Simulation summary

CaZnGa4 in Cmcm, orthorhombic by DFT-r2SCAN => ε2^inter(0.5 eV) 142, ε2^inter(0.75 eV) 105, ε2^inter(1 eV) 70, ε2^inter(1.25 eV) 44, ε2^inter(1.5 eV) 36, ε2^inter(2 eV) 26
NbV2Sn in P4/mmm, tetragonal by DFT-r2SCAN => ε2^inter(3 eV) 20, ε2^inter(5 eV) 14